DFT results

Calculations on Sn2Ge3C [Cm] with optB88-vdW yield a D(E) averaged from about 0.4 eV below to about 0.4 eV above EF of 0.080 states/eV per atom. Calculations on BaCu2In [R-3m] with OFR2 yield a D(E) averaged from about 0.2 eV below to about 0.2 eV above EF of 0.572 states/eV per atom and a ⟨vF⟩ of 5.248 10⁵ m/s. With r2SCAN meta-GGA, we obtain for TiCu2 (10-10) [P6/mmm] (t_film = 14.5 Å) a WF of 4.82 eV. With AM05, we obtain for a neutral Y vacancy in YScInN3 [P4/nmm] (48-atom cell, from the pure elements) (remark: doubtful: it includes the strain energy of another functional's geometry) a formation energy of 8.89 eV. Calculations on ordered Mg0.25Cd0.5Zn0.25O [Cm] with HSE06 hybrid DFT yield a theoretical largest energy gap near the Fermi level of 1.979 eV and a theoretical HOMO-LUMO gap of 1.979 eV. Calculations on the point defect In_Au[0] in AuAg8In3 [P3m1] (48 atoms per supercell, pure elements as reference) with SevenNet-0 (machine-learned potential) yield a formation energy of -0.44 eV. Calculations on Ag2InBS4 (100) [I-4] (t_film = 5.5 Å) with r2SCAN meta-GGA yield a CBM depth below vacuum of 4.28 eV. With PET-OMAD-S (machine-learned potential), we obtain for Y3Sb2Se [P-3m1] a volume of 26.6 Å3/atom. With GGA-PBEsol, we obtain for the point defect I_Se in ScSe [P-6m2] (sublattice concentration 1/18) a substitution energy of 1.48 eV. Calculations on Ti2GaC [R3m] with SOGGA yield a theoretical band gap of 0.00 eV. Calculations on the (11-20) surface of CaYCu2Ge2 [P-3m1] (6.3 Å film) with HSE06 hybrid DFT yield a theoretical band gap of 0.00 eV. Calculations on the (11-20) surface of Rh3NiGa2 [P-3m1] (4.2 Å film) with PBEsol+DMFT yield a max. long-lived d moment (PM state) of 0.463 Bohr magnetons, a maximum instantaneous local moment of a d shell of 1.199 Bohr magnetons and a quasiparticle mass enhancement of 1.704. Calculations on SrCa5SeTe5 [Cm] with revPBE0 yield a theoretical band gap of 3.09 eV. With r2SCAN meta-GGA, we obtain for IrGe2 [Fm-3m] a unit-cell edge length a of 5.919 Å, a ρ of 10.81 g/cm³, an average nearest-neighbour interatomic distance of 2.563 Å and a minimum nearest-neighbour distance of 2.563 Å. Calculations on Nb3B4 [Immm] with HSE03+SOC yield a D(E) averaged from about 0.4 eV below to about 0.4 eV above EF of 0.265 states/eV per atom. Calculations on a vanadium-on-Pt substitution (site 1 of 3) in Pt3Al [P4/mbm] (sublattice concentration 1/24) with PBEsol+DMFT (remark: doubtful: the cell's symmetry or starting geometry may have kept it from a lower structure) yield a max. long-lived d moment (PM state) of 1.162 Bohr magnetons and a maximum instantaneous local moment of a d shell of 2.064 Bohr magnetons.